Within GGA-PBE, the (001) facet of wolframite-type ScTaO4 (#13) (5.2 Å thick layer) is found to have a mean distance to the nearest neighbour of 1.908 Å, a distance between the film's outermost nuclei of 4.255 Å and a shortest distance between two atoms of 1.835 Å.

Within rev-vdW-DF2, a 2D sheet of 1T-CoTe2 (4 ML) is found to have a mean distance to the nearest neighbour of 2.539 Å, a height between the outermost atoms of 19.34 Å and a mean spacing of the layers of 5.535 Å.

Within GGA-PBEsol, the (11-20) surface of HgCd2S2Se (P3m1) (6.3 Å film) is found to have a mean distance to the nearest neighbour of 2.501 Å, a distance between the film's outermost nuclei of 4.798 Å and a shortest distance between two atoms of 2.451 Å.

The (110) facet of L10 CoNi (6.9 Å thick layer) was studied in GGA-PBEsol, where its mean distance to the nearest neighbour equals 2.371 Å, its distance between the film's outermost nuclei equals 5.060 Å and its shortest distance between two atoms equals 2.355 Å.

Within GGA-PBEsol, the (100) facet of TaWO4 (#65) (3.5 Å thick layer) is found to have a mean distance to the nearest neighbour of 1.953 Å, a distance between the film's outermost nuclei of 2.676 Å and a shortest distance between two atoms of 1.921 Å.

The (110) surface of InN (F-43m) (5.4 Å film) was studied in r²SCAN, where its mean distance to the nearest neighbour equals 2.092 Å, its distance between the film's outermost nuclei equals 3.627 Å and its shortest distance between two atoms equals 2.063 Å.

A 2D sheet of ordered WS1.25Se0.75 (#8) (1 monolayer) was studied in PBE+D3(BJ), where its mean distance to the nearest neighbour equals 2.440 Å, its height between the outermost atoms equals 3.308 Å, its lattice constant a equals 5.548 Å and its lattice constant b equals 6.406 Å.

The (110) facet of NaScHgCd (#99) (9.8 Å thick layer) was studied in GGA-PBEsol, where its mean distance to the nearest neighbour equals 2.941 Å, its distance between the film's outermost nuclei equals 8.248 Å and its shortest distance between two atoms equals 2.835 Å.

The (010) facet of ordered Hf0.5Zr0.5S2 (#11) (3.8 Å thick layer) was studied in GGA-PBEsol, where its mean distance to the nearest neighbour equals 2.401 Å, its distance between the film's outermost nuclei equals 3.443 Å and its shortest distance between two atoms equals 2.339 Å.

A (111)-cut slab of ScIr3 (roughly 9 Å in thickness, outermost Sc sites occupied by Li) was studied in GGA-PBEsol, where its mean distance to the nearest neighbour equals 2.656 Å, its height between the outermost atoms equals 7.101 Å and its distance from a replaced site to the nearest atom of the rest of the film equals 2.774 Å.

Within rev-vdW-DF2, a 2D sheet of GeBi2Te4 (#160) (1 monolayer) is found to have a mean distance to the nearest neighbour of 3.029 Å, a height between the outermost atoms of 11.33 Å and a lattice constant a of 4.307 Å.

The (001) facet of MgPb (#51) (10.7 Å thick layer) was studied in GGA-PBEsol, where its mean distance to the nearest neighbour equals 3.149 Å, its distance between the film's outermost nuclei equals 7.928 Å and its shortest distance between two atoms equals 3.125 Å.

Within GGA-PBEsol, the (010) facet of Y2AlSnSi2 (#12) (6.2 Å thick layer) is found to have a mean distance to the nearest neighbour of 2.739 Å, a distance between the film's outermost nuclei of 4.449 Å and a shortest distance between two atoms of 2.533 Å.

Within rev-vdW-DF2, a 2D sheet of MnTiSe3 (#160) (3 ML) (remark: not the ground state) is found to have a mean distance to the nearest neighbour of 2.536 Å, a height between the outermost atoms of 24.86 Å and a mean spacing of the layers of 9.266 Å.

Within GGA-PBEsol, the (101) surface of AgO (P42/mmc) (5.6 Å film) is found to have a mean distance to the nearest neighbour of 2.033 Å, a distance between the film's outermost nuclei of 3.876 Å and a shortest distance between two atoms of 2.024 Å.

Within GGA-PBE, the (10-10) facet of dhcp Al (12.4 Å thick layer) is found to have a mean distance to the nearest neighbour of 2.821 Å, a distance between the film's outermost nuclei of 11.29 Å and a shortest distance between two atoms of 2.790 Å.

Within GGA-PBE, the (100) surface of CaFeCoP2 (I-4m2) (3.8 Å film) (remark: doubtful) is found to have a mean distance to the nearest neighbour of 2.284 Å, a distance between the film's outermost nuclei of 2.344 Å and a shortest distance between two atoms of 2.126 Å.

Within GGA-PBEsol, the (001) facet of anhydrite-type NaO4Cl (3.6 Å thick layer) is found to have a mean distance to the nearest neighbour of 1.628 Å, a distance between the film's outermost nuclei of 2.367 Å and a shortest distance between two atoms of 1.450 Å.

The (11-20) facet of LiNiOS (#160) (4.6 Å thick layer) was studied in GGA-PBEsol, where its mean distance to the nearest neighbour equals 1.931 Å, its distance between the film's outermost nuclei equals 3.232 Å and its shortest distance between two atoms equals 1.823 Å.

Within GGA-PBEsol, the (100) facet of Rh2O3(II)-type In2O3 (4.0 Å thick layer) is found to have a mean distance to the nearest neighbour of 2.104 Å, a distance between the film's outermost nuclei of 2.513 Å and a shortest distance between two atoms of 2.098 Å.

The (0001) facet of Li3Ga2 (#166) (18.4 Å thick layer) was studied in r²SCAN (remark: doubtful), where its mean distance to the nearest neighbour equals 2.606 Å and its shortest distance between two atoms equals 2.535 Å.

The (010) facet of PtNiSn2 (#58) (7.1 Å thick layer) was studied in GGA-PBE, where its mean distance to the nearest neighbour equals 2.615 Å, its distance between the film's outermost nuclei equals 5.427 Å and its shortest distance between two atoms equals 2.610 Å.

Within GGA-PBE, the (100) surface of PtNi2 (Immm) (6.7 Å film) is found to have a mean distance to the nearest neighbour of 2.492 Å, a distance between the film's outermost nuclei of 5.201 Å and a shortest distance between two atoms of 2.461 Å.

The (11-20) facet of ordered Ga0.6Al0.4Sb (#160) (6.6 Å thick layer) was studied in GGA-PBE, where its mean distance to the nearest neighbour equals 2.689 Å, its distance between the film's outermost nuclei equals 4.931 Å and its shortest distance between two atoms equals 2.675 Å.